{"formula": "Ti₃CAsN", "sg": "#164", "xc": "PBEsol", "density of states within about 0.4 eV of the Fermi level [states/eV per atom]": 0.398}